With PBEsol (partly with r²SCAN force constants) + T-matrix and Boltzmann transport, we obtain for the point defect Zr_Si in beta-Si3N4 (with 1 × 10²⁰ cm⁻³ of charge-neutral defects) (remark: the same calculation in r2SCAN missed its lab check; this method makes the pure crystal's conductivity far too high) a mean phonon-defect scattering rate from the force-constant change alone (2 THz) of 1.8 ns⁻¹, a mean phonon-defect scattering rate from the force-constant change alone (3 THz) of 18 ns⁻¹, a mean phonon-defect scattering rate from the force-constant change alone (4 THz) of 42 ns⁻¹, a mean phonon-defect scattering rate from the force-constant change alone (6 THz) of 170 ns⁻¹, a mean phonon-defect scattering rate from the force-constant change alone (8 THz) of 140 ns⁻¹ and a mean phonon-defect scattering rate from the force-constant change alone (12 THz) of 85 ns⁻¹.
With harmonic transition-state theory on optB88-vdW//rev-vdW-DF2, we obtain for the reaction Mo(NH3)Cl5* → Mo(NH3)Cl4* + Cl* on Mo/N-terminated β-Mo2N(001) (remark: the same calculation in rev-vdW-DF2 missed its lab check on barriers; further bonds break past the saddle) a log10 of the forward rate constant in s⁻¹ (200 °C) of 5.5, a log10 of the forward rate constant in s⁻¹ (300 °C) of 6.8, a log10 of the forward rate constant in s⁻¹ (400 °C) of 7.7 and a log10 of the backward rate constant in s⁻¹ (300 °C, per site at unit coverages) of -15.6.